Simulation summary

Within DFT (PBEsol), WSiC2 (P3m1) (+0.75% biaxial strain in the (0001) plane) is found to have a strain normal to the (0001) plane of -0.428 %.
β-NaS (P63/mmc) (-0.5% biaxial strain in the (0001) plane) was studied in DFT (PBEsol), where its strain normal to the (0001) plane equals 0.231 %.
Within DFT (PBE), Ru4Ge3Si (R3, #146) (-0.5% biaxial strain in the (0001) plane) is found to have a strain normal to the (0001) plane of 0.300 %.
Ga3N2As (P3m1, #156) (+1% biaxial strain in the (0001) plane) was studied in DFT (r2SCAN), where its strain normal to the (0001) plane equals -0.454 %.
Within DFT (PBE), IGZO (InGaZnO4) (R3m, #160) (+1.6% biaxial strain in the (0001) plane) is found to have a strain normal to the (0001) plane of -1.521 %.
Within DFT (PBEsol), GaAlN2 (P3m1, #156) (+1% biaxial strain in the (0001) plane) is found to have a strain normal to the (0001) plane of -0.524 %.
Within DFT (PBEsol), Hf2Ta3C5 (R-3m, #166) (-2% biaxial strain in the (0001) plane) is found to have a strain normal to the (0001) plane of 1.303 %.
Within DFT (PBEsol), RhCo (P-6m2) (+3% biaxial strain in the (0001) plane) is found to have a strain normal to the (0001) plane of -1.815 %.
Within DFT (PBE), HfMoN2 (P-6m2, #187) (+1% biaxial strain in the (0001) plane) is found to have a strain normal to the (0001) plane of -0.827 %.
Within DFT (r2SCAN), Nb5N6 (P63/mcm, #193) (+3% biaxial strain in the (0001) plane) is found to have a strain normal to the (0001) plane of -1.772 %.
Within DFT (r2SCAN), Sc2YInO6 (R3, #146) (+1.5% biaxial strain in the (0001) plane) is found to have a strain normal to the (0001) plane of -1.442 %.
In2Ga2SSe3 (R3m) (+0.8% biaxial strain in the (0001) plane) was studied in PBE+D3(BJ), where its strain normal to the (0001) plane equals -0.599 %.